Simulation summary

GGA-PBEsol run on Ta4Al5 (space group I4/mmm, tetragonal) finished: bulk modulus = 156 GPa
r²SCAN run on YScN2 (space group Pmmm, orthorhombic) finished: bulk modulus = 187 GPa
GGA-PBEsol run on TiNbMo4 (space group Cmmm, orthorhombic) finished: bulk modulus = 230 GPa
GGA-PBEsol run on ordered ZrIn0.5Al0.5 (space group I4/mmm, tetragonal) finished: bulk modulus = 108 GPa
r²SCAN run on SrZnGa3 (space group Fmm2, orthorhombic) finished: bulk modulus = 57 GPa
PET-OMat-S+D3(BJ) (machine-learned potential) run on AlInGa4Te3S3 (space group Cm) finished: bulk modulus = 27 GPa
MACE-MPA-0 (machine-learned potential) run on Mg3LaY2Zn6In3 (space group C2, monoclinic) finished: bulk modulus = 62 GPa
r²SCAN run on WMo2Ru5 (space group Fmm2) finished: bulk modulus = 310 GPa
GGA-PBEsol run on Sr4P2ClBr (space group P2/m) finished: bulk modulus = 33 GPa
PET-OMat-S (machine-learned potential) run on ordered CoGe1.5Sn0.5 (space group Aem2, orthorhombic) finished: bulk modulus = 114 GPa
rVV10 run on Nb8SeS3 (space group I4mm) finished: bulk modulus = 84 GPa
GGA-PBEsol run on LaRhSi2 (space group Cmcm) finished: bulk modulus = 126 GPa
MACE-MPA-0 (machine-learned potential) run on Ag3Cu7 (space group P4mm, tetragonal) finished: bulk modulus = 110 GPa
rVV10 run on Ga4TeS3 (space group Cm) finished: bulk modulus = 30 GPa
PET-OMat-S (machine-learned potential) run on TaRh4 (space group I4/mmm, tetragonal) finished: bulk modulus = 231 GPa
GGA-PBEsol run on Zr2Mo3Ge4 (space group P21/c, monoclinic) finished: bulk modulus = 185 GPa